First-principles data

formula; system; theory; remark; result
surface reaction Ru(OH)F4_ads → RuOF4_ads + H_ads on single-crystal Ru(0001); -; rev-vdW-DF2; this method puts whole depositions too far uphill; reaction energy E_rxn, non-interacting separate adsorbates -0.16 eV
dissociation step *AlH(CH3) → *AlH + *CH3 on the (110) facet of RhAl terminated by both Al and Rh; -; rev-vdW-DF2; "this method puts whole depositions too far uphill; a bond is so stretched that an adsorbate may be little more than its pieces"; reaction energy E_rxn, non-interacting separate adsorbates 0.84 eV
the reaction MoF6* + H* → MoF5* + HF* on Mo(111); -; r²SCAN+rVV10//rev-vdW-DF2; this method puts whole depositions too far uphill; reaction energy E_rxn, non-interacting separate adsorbates -0.84 eV
W (110), bare; "reaction [C5H14NSi]* + HfCl4 → Cl* + [C5H14NSi]HfCl3* at a full inhibitor layer of (dimethylamino)trimethylsilane (bound by SiMe3(NMe2) → SiC5H14N* + ½ H2; 2.0 per nm²), 1.48 nm² cell"; rev-vdW-DF2//r²SCAN+rVV10; not checked against measurements; energy of the adsorbed products relative to the separated reactants -1.36 eV
the reaction SiI2N(C(CH3)(NCH3))(CH3)* → Me-amd* + SiI2* on Si-terminated MnP-type RhSi(011) (axes b < a < c); Me-amd: N,N'-dimethylacetamidinate; r²SCAN+rVV10//rev-vdW-DF2; not checked against measurements; reaction energy E_rxn, non-interacting separate adsorbates -0.25 eV
the reaction MoI4* + H* → MoI3* + HI* on Si-terminated tetragonal MoSi2(112); -; RPBE//rev-vdW-DF2; this method puts whole depositions too far uphill; reaction energy E_rxn, non-interacting separate adsorbates -0.31 eV
formation of Mo(HI)(NH)I* from Mo(NH2)I2* on the Mo/N-terminated (001) surface of β-Mo2N; -; r²SCAN+rVV10//rev-vdW-DF2; "this method puts whole depositions too far uphill; the program warned about an electronic state"; reaction energy E_rxn, non-interacting separate adsorbates 2.46 eV
conversion of surface-bound SiCl3OC(CH3)(CHC(CH3)(O)) to surface-bound SiCl2OC(CH3)(CHC(CH3)(O)) plus one Cl adatom on the silicon-terminated (011) face of IrSi (b the shortest axis, c the longest); -; RPBE//rev-vdW-DF2; "not checked against measurements; a lower, chelated state may have been missed"; reaction energy E_rxn, non-interacting separate adsorbates -1.09 eV